Computed values

DFT (PBE) predicts that monoclinic In4SSe2Te (Cm, #8) has an electron effective mass of 0.11 mₑ.